[DFT (PBEsol)] hexagonal hafnium monosilicide in P6_3/mmc, No. 194: enthalpy of formation = -0.13 eV/atom [measured: HfSi (Pnma): formation enthalpy = -142.26 kJ/mol]
[MACE-MPA-0 (machine-learned potential)] cubic aluminium niobate in F-43m, No. 216: bulk modulus = 81 GPa
[DFT (r2SCAN)] cubic FeTaF6 in Fm-3m, No. 225: density of states N(E) averaged over approximately EF ± 0.2 eV = 0.615 states/eV per atom, spin polarisation near the Fermi level = -100 %, largest single-site spin moment (m_max) = 3.471 μB
[DFT (PBEsol)] monoclinic K3Sc3Se2STe3 in Cm, No. 8, +1.6% [100] uniaxial strain, lateral dimensions fixed (remark: doubtful): low-frequency dielectric constant = 16.7